Simulation summary

InCd₂CuSe₄ [Cm], (311̄) face; r²SCAN+rVV10; γ_surf 0.5 J m⁻²
VTaTh₂N₆ [P2₁/c]; r2SCAN meta-GGA; total magnetic moment per atom 0.0 μB per atom
AgSc31Se32S16 [C2/m]; r²SCANh; formation energy per atom -2.0 eV atom⁻¹
PaYO₄ [I4₁/amd], element: O, temperature: 1200, vacancies: 2; PET-MAD corrected by r²SCAN, by classical dynamics; log₁₀ D*(O) (value or upper bound, 1200 K, 2% O vacancies, MD with a DFT-corrected MLIP) -6.34 cm²/s; logarithm of the oxygen ion conductivity (or its upper limit) at 1200 K with 2% vacancies on the oxygen sublattice -0.73 log₁₀ of S/cm; Arrhenius activation energy of oxygen diffusivity with 2% of oxygen sites unoccupied from MD simulations using a DFT-corrected machine-learning potential 0.46 eV
Ga₂Gd [P6/mmm], element: Ga, temperature: 1000, vacancies: 2; PET-OMat, by classical dynamics; log10 of the Ga tracer diffusion coefficient (or its upper bound) at 1000 K with 2% Ga vacancies, from MD with a universal interatomic potential -6.88 cm²/s; activation energy of gallium self-diffusion with 2% vacancies on the gallium sublattice from molecular dynamics with a universal machine-learning interatomic potential 0.35 eV
TiTlS₄ [P2₁/c]; r²SCAN+rVV10; B_0 26 GPa
Ca8Mn15CoP16 [P1], (11-1) surface; r2SCAN meta-GGA (remark: may be polar); γ_surf 1.2 J m⁻²
Ga₄Au₃Ba [P4/mmm], (101) face; r2SCAN meta-GGA; workfunction 3.0 eV
Ag₅Pt₁₃Mg₂ [C2/m]; r2SCAN meta-GGA; average volume per atom 16 Å^3/atom
Ga3Al4SbAs6 [C2]; HSE06 hybrid DFT; total magnetic moment per atom 0.0 μB per atom
Bi₂Te₃O₁₂ [C2/c]; r2SCAN meta-GGA; B_0 84 GPa
Sn₄Sr₃Se [I4/mcm]; r²SCAN+rVV10; average volume per atom 30 Å^3/atom
PtNi₂Ti [P4/mmm], (111) face, spin-restricted; r2SCAN meta-GGA; γ_surf 2.1 J m⁻²
AlGa₂TlAs₄ [I4̄]; HSE06 hybrid DFT; total magnetic moment per atom 0.0 μB per atom
Bi₃Li₈Rb₄ [P3̄m1]; r²SCAN+rVV10; Wulff-averaged surface energy 0.20 J m⁻²; area fraction of the dominant facet family in the Wulff shape 50 %; degree of flatness of the equilibrium particle shape 1.9; elongation of the crystal's equilibrium form 1; energy of formation of a 5 nm nanocrystal -0.400 eV atom⁻¹
Pb₂Rh [I4/mcm], (321) face; r2SCAN meta-GGA; γ_surf 0.6 J m⁻²